Relaxed structures from a DFT study of a Ge vacancy near the interface of pseudomorphic Si0.5Ge0.5 on Si(001)

They can include metastable forms and reference structures, such as a clean host or a free molecule. Learned potentials proposed many of the starting structures, and made any amorphous part.

A periodic cell (Ge59Si180, charge -2), relaxed in r2SCAN:
239
Lattice="12.174 0 0 0 12.174 0 0 0 33.1968" pbc="T T T"
Ge 7.905 0.61 0.71
Si 11.586 1.835 0.697
Si 6.669 4.281 0.693
Ge 10.339 5.486 0.689
Ge 1.827 6.686 0.737
Si 5.459 7.979 0.708
Ge 9.112 9.176 0.721
Ge 0.623 10.326 0.719
Si 4.263 11.586 0.743
Si 3.04 3.039 0.751
Ge 0.02 0.039 2.134
Si 3.649 1.224 2.132
Ge 7.247 2.47 2.131
Ge 10.994 3.648 2.127
Si 2.41 4.836 2.138
Ge 6.067 6.127 2.079
Si 1.221 8.516 2.149
Si 4.884 9.78 2.119
Si 8.476 10.978 2.148
Ge 9.778 7.333 2.155
Si 1.857 0.639 3.539
Si 5.438 1.817 3.542
Ge 9.12 3.066 3.548
Ge 4.221 5.505 3.532
Si 11.626 7.906 3.546
Ge 3.045 9.177 3.539
Si 6.673 10.388 3.533
Ge 10.31 11.58 3.533
Si 0.622 4.288 3.552
Ge 7.888 6.757 3.556
Si 6.071 0.025 4.926
Si 0.021 6.1 4.926
Si 3.639 7.34 4.939
Si 7.272 8.595 4.928
Ge 10.98 9.729 4.939
Si 2.452 11.035 4.94
Ge 9.715 1.237 5.019
Ge 1.219 2.454 4.971
Ge 4.855 3.646 4.971
Ge 8.488 4.9 4.991
Ge 5.462 7.947 6.333
Si 4.255 11.633 6.309
Si 7.837 0.651 6.357
Si 11.567 1.846 6.402
Si 3.028 3.091 6.396
Si 6.676 4.253 6.385
Ge 10.383 5.511 6.375
Ge 1.836 6.713 6.362
Ge 9.103 9.134 6.357
Ge 0.624 10.457 6.374
Si 10.981 3.656 7.749
Ge 4.844 9.829 7.75
Si 12.152 0.075 7.831
Ge 3.65 1.253 7.779
Si 7.25 2.448 7.751
Si 2.456 4.891 7.782
Ge 6.073 6.088 7.785
Si 9.708 7.319 7.78
Ge 1.203 8.586 7.8
Ge 8.528 11.033 7.769
Ge 9.122 3.049 9.107
Si 1.806 0.653 9.188
Si 5.472 1.909 9.19
Ge 0.616 4.273 9.181
Si 4.239 5.483 9.191
Si 7.915 6.735 9.152
Ge 11.505 7.949 9.211
Ge 6.679 10.438 9.214
Si 10.34 11.611 9.205
Ge 3.037 9.237 9.257
Ge 8.505 4.904 10.536
Ge 9.662 1.24 10.64
Si 1.254 2.445 10.588
Si 4.823 3.683 10.585
Si 0.024 6.116 10.58
Ge 3.658 7.317 10.615
Ge 7.303 8.544 10.59
Si 10.895 9.799 10.591
Si 2.427 11.102 10.637
Ge 6.084 0.133 10.662
Ge 11.591 1.832 11.982
Si 3.032 3.048 11.989
Ge 6.682 4.245 11.99
Ge 10.363 5.522 11.963
Si 1.813 6.664 11.98
Si 5.485 7.955 12.004
Si 9.095 9.25 12
Ge 0.58 10.396 11.961
Ge 4.209 11.79 12.123
Si 7.835 0.777 12.158
Si 12.144 0.001 13.401
Ge 10.954 3.674 13.421
Si 2.448 4.867 13.352
Ge 6.029 6.113 13.406
Ge 9.671 7.379 13.377
Ge 1.224 8.504 13.351
Ge 4.876 9.809 13.372
Si 8.505 11.067 13.39
Si 3.763 1.509 13.623
Si 7.083 2.535 13.623
Ge 1.843 0.606 14.722
Si 9.064 3.107 14.749
Si 0.661 4.246 14.753
Si 4.322 5.131 14.762
Si 7.874 6.717 14.793
Ge 11.544 7.947 14.803
Ge 3.104 8.983 14.806
Ge 6.652 10.603 14.828
Si 10.335 11.59 14.767
Si 5.141 2.768 15.504
Si 3.728 7.05 16.128
Si 5.958 0.363 16.212
Ge 9.687 1.256 16.157
Ge 1.23 2.426 16.206
Si 8.499 4.887 16.169
Ge 0.027 6.047 16.174
Ge 7.274 8.6 16.165
Si 10.94 9.795 16.177
Ge 2.472 10.913 16.183
Si 3.277 2.929 17.339
Si 6.603 4.057 17.309
Si 10.33 5.446 17.534
Si 1.899 6.625 17.538
Si 5.464 7.82 17.524
Si 0.601 10.327 17.546
Si 7.862 0.595 17.566
Si 11.543 1.817 17.557
Si 9.148 9.135 17.55
Si 4.313 11.55 17.569
Si 2.539 4.732 18.788
Si 6.099 5.924 18.772
Si 3.643 1.194 18.896
Si 7.323 2.448 18.887
Si 10.953 3.635 18.913
Si 9.75 7.28 18.885
Si 1.239 8.473 18.873
Si 4.874 9.672 18.876
Si 8.516 10.943 18.904
Si 12.171 12.159 18.905
Si 5.49 1.802 20.238
Si 0.674 4.213 20.193
Si 4.29 5.42 20.206
Si 7.895 6.619 20.189
Si 11.585 7.872 20.242
Si 3.048 9.102 20.249
Si 6.694 10.296 20.249
Si 1.829 0.588 20.264
Si 9.133 3.023 20.274
Si 10.346 11.543 20.263
Si 9.744 1.194 21.627
Si 1.22 2.412 21.616
Si 4.883 3.62 21.61
Si 8.532 4.852 21.617
Si 0.04 6.037 21.581
Si 3.669 7.254 21.579
Si 7.306 8.454 21.581
Si 10.969 9.704 21.606
Si 2.437 10.928 21.614
Si 6.09 12.143 21.599
Si 7.912 0.575 22.974
Si 11.571 1.807 22.984
Si 3.052 3.023 22.973
Si 6.704 4.238 22.977
Si 10.375 5.452 22.958
Si 1.846 6.665 22.961
Si 5.483 7.875 22.959
Si 9.133 9.084 22.953
Si 0.613 10.321 22.978
Si 4.267 11.542 22.971
Si 3.657 1.197 24.336
Si 7.31 2.409 24.338
Si 10.961 3.634 24.343
Si 2.443 4.847 24.339
Si 6.093 6.063 24.34
Si 9.759 7.276 24.33
Si 1.228 8.492 24.331
Si 4.877 9.709 24.325
Si 8.526 10.918 24.326
Si 0.006 12.152 24.341
Si 1.831 0.595 25.702
Si 5.482 1.809 25.701
Si 9.134 3.025 25.704
Si 0.613 4.25 25.704
Si 4.265 5.461 25.705
Si 7.925 6.675 25.697
Si 11.575 7.897 25.702
Si 3.051 9.112 25.695
Si 6.699 10.322 25.695
Si 10.347 11.543 25.698
Si 9.742 1.199 27.067
Si 1.222 2.425 27.067
Si 4.875 3.635 27.069
Si 8.525 4.852 27.07
Si 0.004 6.076 27.073
Si 3.654 7.29 27.065
Si 7.312 8.502 27.063
Si 10.962 9.726 27.068
Si 2.442 10.943 27.06
Si 6.091 12.155 27.059
Si 7.91 0.599 28.43
Si 11.57 1.818 28.431
Si 3.046 3.039 28.433
Si 6.697 4.249 28.437
Si 10.348 5.469 28.436
Si 1.829 6.694 28.436
Si 5.48 7.899 28.425
Si 9.13 9.124 28.433
Si 0.616 10.346 28.427
Si 4.263 11.557 28.427
Si 0.015 -0.001 29.798
Si 3.653 1.212 29.795
Si 7.301 2.422 29.804
Si 10.961 3.645 29.8
Si 2.441 4.87 29.8
Si 6.082 6.077 29.798
Si 9.732 7.298 29.799
Si 1.22 8.528 29.797
Si 4.872 9.729 29.785
Si 8.522 10.956 29.8
Si 1.837 0.609 31.174
Si 5.465 1.83 31.171
Si 9.13 3.039 31.162
Si 0.618 4.258 31.162
Si 4.259 5.483 31.177
Si 7.898 6.698 31.165
Si 11.56 7.922 31.151
Si 3.05 9.136 31.161
Si 6.685 10.351 31.156
Si 10.356 11.576 31.154
Si 9.767 1.227 32.53
Si 1.236 2.441 32.543
Si 4.846 3.653 32.549
Si 8.485 4.86 32.516
Si 0.004 6.097 32.499
Si 3.666 7.324 32.533
Si 7.276 8.529 32.525
Si 10.954 9.752 32.509
Si 2.471 10.963 32.538
Si 6.056 12.169 32.524

A periodic cell (Ge59Si180, charge -2), relaxed in r2SCAN:
239
Lattice="12.174 0 0 0 12.174 0 0 0 33.1968" pbc="T T T"
Ge 7.915 0.601 0.71
Si 11.594 1.823 0.695
Si 3.048 3.024 0.747
Si 6.68 4.268 0.693
Ge 10.349 5.476 0.689
Ge 1.837 6.672 0.733
Si 5.47 7.965 0.708
Ge 9.12 9.166 0.721
Ge 0.629 10.314 0.717
Si 4.271 11.574 0.741
Ge 0.035 0.027 2.132
Si 3.665 1.212 2.131
Ge 7.267 2.46 2.135
Ge 11.011 3.636 2.126
Si 2.426 4.82 2.133
Ge 6.089 6.113 2.08
Si 1.239 8.502 2.142
Si 4.902 9.767 2.116
Si 8.495 10.97 2.148
Ge 9.797 7.325 2.154
Si 1.876 0.62 3.535
Si 5.46 1.797 3.541
Ge 4.242 5.478 3.525
Si 11.651 7.89 3.543
Ge 3.067 9.156 3.532
Si 6.696 10.371 3.529
Ge 10.334 11.564 3.538
Ge 9.147 3.048 3.554
Si 0.643 4.27 3.551
Ge 7.918 6.732 3.558
Si 6.1 0.005 4.926
Si 0.049 6.084 4.923
Si 3.663 7.313 4.925
Si 7.305 8.576 4.917
Ge 11.023 9.713 4.939
Si 2.486 11.014 4.931
Ge 9.752 1.22 5.029
Ge 1.246 2.435 4.968
Ge 4.885 3.625 4.971
Ge 8.531 4.88 5.004
Ge 5.492 7.915 6.306
Ge 9.145 9.102 6.343
Si 4.285 11.609 6.307
Si 7.872 0.624 6.358
Si 11.612 1.822 6.417
Si 3.059 3.062 6.392
Si 6.714 4.225 6.383
Ge 10.436 5.48 6.396
Ge 1.866 6.69 6.355
Ge 0.675 10.438 6.378
Ge 4.873 9.784 7.723
Si 0.063 0.059 7.846
Ge 3.69 1.23 7.782
Si 7.288 2.42 7.755
Si 11.053 3.628 7.784
Si 2.481 4.862 7.768
Ge 6.106 6.067 7.768
Si 9.749 7.297 7.784
Ge 1.255 8.564 7.802
Ge 8.58 10.995 7.751
Ge 9.171 3.016 9.107
Si 7.947 6.703 9.14
Si 1.882 0.645 9.246
Si 5.513 1.875 9.191
Ge 0.708 4.212 9.24
Si 4.264 5.456 9.153
Ge 11.557 7.924 9.21
Ge 6.72 10.378 9.163
Si 10.415 11.563 9.17
Ge 3.084 9.226 9.267
Ge 8.529 4.872 10.529
Ge 6.098 0.037 10.605
Ge 9.793 1.194 10.595
Si 4.809 3.663 10.553
Si 0.055 6.081 10.577
Ge 3.678 7.271 10.587
Ge 7.337 8.507 10.578
Si 10.974 9.784 10.591
Si 1.441 2.43 10.723
Si 2.555 11.098 10.682
Ge 6.666 4.198 11.936
Si 7.94 0.634 11.998
Ge 11.685 1.816 11.999
Ge 10.381 5.487 11.95
Si 1.83 6.647 11.976
Si 5.504 7.878 11.975
Si 9.156 9.205 11.968
Ge 0.664 10.423 11.969
Si 3.279 2.94 12.197
Ge 4.299 11.886 12.234
Si 2.407 4.826 13.332
Ge 1.245 8.504 13.342
Ge 4.911 9.76 13.286
Si 0.192 0.056 13.447
Si 7.021 2.313 13.358
Ge 10.865 3.616 13.411
Ge 6.025 6.047 13.395
Ge 9.686 7.34 13.359
Si 8.607 11.012 13.358
Si 4.733 1.629 14.239
Ge 2.201 0.738 14.735
Si 8.907 2.994 14.708
Si 0.586 4.241 14.741
Si 10.45 11.599 14.734
Si 4.16 5.432 14.785
Si 7.875 6.654 14.763
Ge 11.545 7.952 14.785
Ge 3.099 9.102 14.782
Ge 6.736 10.399 14.756
Si 5.871 0.112 15.961
Si 4.737 3.479 15.957
Ge 9.65 1.21 16.117
Si 8.441 4.82 16.114
Ge 1.174 2.426 16.172
Ge 12.148 6.049 16.161
Si 3.631 7.247 16.17
Ge 7.291 8.494 16.159
Si 10.927 9.791 16.164
Ge 2.411 10.965 16.188
Si 7.731 0.595 17.413
Si 6.562 4.176 17.392
Si 11.487 1.826 17.533
Si 3.028 3.061 17.527
Si 10.263 5.432 17.507
Si 5.429 7.879 17.538
Si 9.122 9.136 17.533
Si 0.556 10.344 17.547
Si 4.277 11.545 17.533
Si 1.813 6.687 17.552
Si 7.234 2.418 18.826
Si 6.032 6.014 18.832
Si 8.428 10.974 18.831
Si 12.116 0.003 18.89
Si 3.622 1.208 18.87
Si 10.897 3.641 18.896
Si 2.414 4.86 18.908
Si 9.706 7.282 18.87
Si 1.175 8.513 18.896
Si 4.844 9.718 18.896
Si 1.789 0.606 20.235
Si 5.438 1.818 20.238
Si 9.057 3.025 20.225
Si 0.567 4.25 20.244
Si 7.861 6.658 20.207
Si 11.526 7.884 20.249
Si 3.007 9.126 20.25
Si 10.268 11.566 20.217
Si 4.235 5.467 20.26
Si 6.664 10.324 20.252
Si 9.685 1.21 21.599
Si 1.181 2.426 21.607
Si 4.841 3.639 21.616
Si 8.478 4.854 21.597
Si 12.142 6.07 21.618
Si 3.625 7.3 21.612
Si 7.272 8.488 21.594
Si 10.9 9.732 21.583
Si 2.395 10.955 21.606
Si 6.053 12.164 21.602
Si 7.874 0.595 22.974
Si 11.523 1.816 22.962
Si 3.009 3.035 22.972
Si 6.665 4.253 22.978
Si 10.309 5.461 22.968
Si 1.799 6.686 22.974
Si 5.451 7.905 22.974
Si 9.095 9.106 22.964
Si 0.56 10.341 22.955
Si 4.227 11.56 22.968
Si 3.624 1.212 24.335
Si 7.279 2.426 24.34
Si 10.927 3.641 24.335
Si 2.41 4.862 24.34
Si 6.061 6.08 24.342
Si 9.714 7.29 24.336
Si 1.184 8.519 24.327
Si 4.844 9.736 24.333
Si 8.491 10.939 24.33
Si 12.138 12.166 24.329
Si 1.797 0.603 25.694
Si 5.453 1.82 25.701
Si 9.107 3.032 25.705
Si 0.582 4.256 25.7
Si 4.237 5.47 25.704
Si 7.891 6.686 25.705
Si 11.541 7.905 25.7
Si 3.016 9.127 25.691
Si 6.67 10.339 25.701
Si 10.318 11.553 25.698
Si 9.721 1.207 27.07
Si 1.2 2.432 27.063
Si 4.854 3.646 27.069
Si 8.505 4.86 27.07
Si 12.156 6.083 27.069
Si 3.629 7.302 27.06
Si 7.286 8.515 27.067
Si 10.937 9.733 27.067
Si 2.416 10.955 27.058
Si 6.069 12.169 27.064
Si 7.893 0.603 28.432
Si 11.554 1.821 28.431
Si 3.029 3.041 28.43
Si 6.682 4.251 28.436
Si 10.333 5.472 28.434
Si 1.812 6.695 28.433
Si 5.458 7.903 28.425
Si 9.111 9.127 28.435
Si 0.596 10.347 28.426
Si 4.243 11.561 28.426
Si 0.004 0 29.796
Si 3.643 1.215 29.795
Si 7.292 2.426 29.805
Si 10.953 3.647 29.799
Si 2.433 4.871 29.797
Si 6.072 6.08 29.795
Si 9.723 7.3 29.798
Si 1.211 8.528 29.795
Si 4.86 9.733 29.785
Si 8.511 10.959 29.801
Si 11.556 7.917 31.15
Si 1.832 0.603 31.173
Si 5.461 1.825 31.171
Si 9.127 3.036 31.162
Si 0.615 4.253 31.16
Si 4.256 5.477 31.174
Si 7.894 6.695 31.163
Si 3.044 9.131 31.161
Si 6.679 10.347 31.156
Si 10.351 11.572 31.153
Si 9.77 1.224 32.529
Si 1.239 2.435 32.541
Si 4.851 3.648 32.549
Si 8.489 4.857 32.516
Si 0.008 6.091 32.496
Si 3.672 7.318 32.531
Si 7.28 8.525 32.523
Si 10.957 9.747 32.507
Si 2.474 10.958 32.537
Si 6.06 12.165 32.525

A periodic cell (Ge59Si180, charge -1, net moment 1 μB), relaxed in r2SCAN:
239
Lattice="12.174 0 0 0 12.174 0 0 0 33.1968" pbc="T T T"
Ge 7.909 0.59 0.709
Si 11.59 1.812 0.693
Si 3.045 3.015 0.747
Si 6.675 4.259 0.689
Ge 10.345 5.466 0.685
Ge 1.834 6.664 0.732
Si 5.466 7.958 0.705
Ge 9.117 9.157 0.719
Ge 0.628 10.305 0.717
Si 4.268 11.565 0.742
Ge 0.025 0.015 2.129
Si 3.653 1.201 2.129
Ge 7.25 2.447 2.127
Ge 10.996 3.622 2.116
Si 2.416 4.811 2.128
Ge 6.076 6.103 2.07
Ge 9.785 7.312 2.146
Si 1.23 8.492 2.14
Si 4.894 9.756 2.114
Si 8.482 10.957 2.144
Si 1.863 0.607 3.532
Si 5.445 1.784 3.535
Ge 9.127 3.037 3.538
Si 0.628 4.252 3.535
Ge 4.231 5.469 3.517
Ge 7.9 6.724 3.544
Si 11.636 7.875 3.533
Ge 3.058 9.142 3.525
Si 6.684 10.357 3.528
Ge 10.319 11.551 3.526
Si 0.026 6.06 4.901
Si 3.65 7.299 4.917
Si 7.288 8.558 4.915
Ge 10.994 9.695 4.923
Si 2.466 10.996 4.923
Si 6.081 12.165 4.919
Ge 9.726 1.208 5.008
Ge 1.224 2.422 4.958
Ge 4.863 3.612 4.96
Ge 8.499 4.868 4.98
Si 7.852 0.61 6.345
Ge 1.845 6.655 6.326
Ge 5.475 7.9 6.306
Ge 9.125 9.085 6.341
Si 4.266 11.59 6.295
Si 11.577 1.813 6.39
Si 3.036 3.05 6.382
Si 6.688 4.213 6.368
Ge 10.398 5.474 6.359
Ge 0.646 10.409 6.352
Si 7.27 2.41 7.734
Si 10.997 3.627 7.742
Ge 4.851 9.772 7.72
Ge 8.551 10.982 7.741
Si 0.008 0.033 7.796
Ge 3.658 1.21 7.76
Si 2.463 4.847 7.763
Ge 6.085 6.046 7.763
Si 9.727 7.272 7.773
Ge 1.204 8.512 7.756
Ge 9.139 3.012 9.094
Si 7.928 6.681 9.131
Si 1.817 0.617 9.173
Si 5.489 1.859 9.158
Ge 0.631 4.241 9.181
Si 4.246 5.447 9.16
Ge 11.53 7.892 9.205
Ge 3.031 9.148 9.199
Ge 6.7 10.362 9.165
Si 10.386 11.542 9.157
Si 4.837 3.644 10.538
Ge 8.517 4.862 10.534
Ge 6.108 0.057 10.589
Ge 9.747 1.178 10.565
Si 1.268 2.413 10.589
Si 0.039 6.072 10.601
Ge 3.67 7.264 10.602
Ge 7.321 8.481 10.566
Si 10.916 9.746 10.572
Si 2.396 10.998 10.553
Si 7.947 0.61 12.013
Ge 11.614 1.793 11.996
Si 3.063 3.043 11.961
Ge 6.664 4.211 11.964
Ge 10.367 5.477 11.978
Si 1.835 6.642 12
Si 5.505 7.894 11.982
Si 9.119 9.181 11.965
Ge 0.581 10.366 11.963
Ge 4.211 11.59 11.961
Si 3.7 1.27 13.361
Si 7.264 2.388 13.39
Ge 10.928 3.621 13.443
Si 2.438 4.83 13.379
Ge 6.062 6.075 13.415
Ge 9.695 7.346 13.378
Ge 1.257 8.505 13.376
Ge 4.985 9.76 13.363
Si 8.511 10.956 13.365
Si 12.164 12.148 13.433
Ge 1.883 0.598 14.751
Si 5.527 1.625 14.78
Si 9.03 3.035 14.791
Si 0.625 4.247 14.77
Si 4.238 5.388 14.804
Si 7.888 6.725 14.804
Ge 11.558 7.959 14.811
Ge 3.149 9.096 14.799
Si 10.31 11.557 14.761
Ge 6.644 10.771 14.886
Si 4.878 3.511 16.111
Ge 7.304 8.655 16.124
Ge 9.438 1.121 16.193
Ge 1.149 2.411 16.196
Si 8.477 4.876 16.157
Ge 0.013 6.062 16.19
Si 3.7 7.23 16.189
Si 11.018 9.823 16.192
Ge 2.746 11.032 16.235
Si 11.408 1.77 17.547
Si 3.06 3.008 17.55
Si 6.653 4.221 17.517
Si 10.304 5.448 17.542
Si 5.506 7.919 17.548
Si 0.736 10.4 17.538
Si 7.405 0.413 17.567
Si 1.87 6.691 17.565
Si 9.177 9.165 17.55
Si 4.761 11.73 17.605
Si 3.704 1.209 18.934
Si 7.239 2.384 18.895
Si 10.914 3.625 18.906
Si 2.453 4.846 18.906
Si 6.088 6.068 18.889
Si 9.745 7.304 18.889
Si 1.245 8.535 18.897
Si 4.924 9.758 18.917
Si 8.465 10.946 18.921
Si 12.167 12.172 18.904
Si 0.601 4.24 20.245
Si 11.577 7.907 20.249
Si 1.834 0.605 20.255
Si 5.462 1.864 20.338
Si 9.091 3.003 20.253
Si 4.269 5.477 20.274
Si 7.917 6.678 20.256
Si 3.064 9.155 20.257
Si 6.715 10.288 20.336
Si 10.326 11.562 20.252
Si 9.734 1.204 21.631
Si 1.222 2.43 21.621
Si 8.514 4.847 21.617
Si 0.005 6.075 21.612
Si 3.66 7.313 21.62
Si 10.944 9.728 21.612
Si 2.43 10.959 21.63
Si 6.088 12.163 21.64
Si 4.864 3.68 21.68
Si 7.316 8.471 21.672
Si 7.913 0.594 23.001
Si 11.567 1.82 22.984
Si 3.03 3.048 23.007
Si 6.704 4.267 23.016
Si 10.349 5.462 22.974
Si 1.829 6.693 22.978
Si 5.474 7.893 23.011
Si 9.144 9.107 23.006
Si 0.597 10.342 22.981
Si 4.257 11.563 22.997
Si 10.959 3.646 24.349
Si 1.212 8.515 24.345
Si 12.17 12.167 24.35
Si 3.648 1.216 24.357
Si 7.309 2.426 24.36
Si 2.427 4.874 24.361
Si 6.088 6.08 24.381
Si 9.75 7.282 24.359
Si 4.867 9.732 24.356
Si 8.525 10.941 24.359
Si 1.822 0.604 25.714
Si 5.478 1.82 25.717
Si 9.136 3.036 25.719
Si 0.603 4.262 25.72
Si 4.256 5.467 25.727
Si 7.921 6.689 25.728
Si 11.57 7.902 25.72
Si 3.038 9.123 25.711
Si 6.695 10.337 25.718
Si 10.348 11.558 25.72
Si 9.742 1.21 27.084
Si 1.217 2.433 27.077
Si 4.87 3.641 27.085
Si 8.524 4.858 27.086
Si 0 6.083 27.09
Si 3.647 7.298 27.078
Si 7.307 8.515 27.084
Si 10.957 9.731 27.081
Si 2.433 10.951 27.073
Si 6.086 12.166 27.077
Si 7.91 0.602 28.441
Si 11.57 1.821 28.444
Si 3.043 3.037 28.444
Si 6.697 4.248 28.447
Si 10.347 5.471 28.45
Si 1.828 6.693 28.449
Si 5.475 7.9 28.437
Si 9.129 9.127 28.447
Si 0.612 10.345 28.438
Si 4.259 11.558 28.436
Si 3.65 1.209 29.803
Si 7.3 2.421 29.812
Si 10.962 3.644 29.81
Si 2.441 4.866 29.807
Si 6.081 6.075 29.804
Si 9.731 7.297 29.808
Si 1.219 8.525 29.805
Si 4.869 9.728 29.792
Si 8.521 10.956 29.808
Si 0.013 12.171 29.805
Si 1.838 0.598 31.179
Si 5.466 1.819 31.175
Si 9.132 3.03 31.167
Si 0.621 4.247 31.167
Si 4.262 5.472 31.18
Si 7.899 6.689 31.168
Si 11.562 7.912 31.157
Si 3.051 9.127 31.166
Si 6.685 10.342 31.16
Si 10.357 11.567 31.159
Si 9.768 1.214 32.531
Si 1.238 2.427 32.544
Si 4.849 3.64 32.549
Si 8.487 4.848 32.516
Si 0.008 6.084 32.499
Si 3.67 7.311 32.533
Si 7.279 8.518 32.524
Si 10.957 9.74 32.51
Si 2.474 10.951 32.541
Si 6.058 12.157 32.526
